crystal, space group, system, theory, remark, ΔE_ads(NH3) at a metal/metalloid cation site [eV]
BaCoO2(01-12), "P3121, no. 152", -, r²SCAN+U, with the NH3 split, -1.11
ScVO3(121), "Pnma, no. 62", -, r²SCAN+U, -, -1.35
MgNb3O8, Cm, (010) surface, r2SCAN meta-GGA, -, -1.37